Simulation summary

According to PBE, a nanosheet of ordered InSe$_{0.75}$S$_{0.25}$ (ε$_{biax}$ = +4% in plane) (remark: doubtful) has an electron affinity of 4.97 eV.
According to r²SCAN, a nanosheet of Sb$_2$Te$_3$ has an electron affinity of 4.09 eV.
At the PBE level, a nanosheet of ZrSSe (remark: doubtful) shows an electron affinity of 5.33 eV.
According to LDA, a nanosheet of MoSe$_2$ (ε$_{biax}$ = +1% in plane) has an electron affinity of 4.10 eV.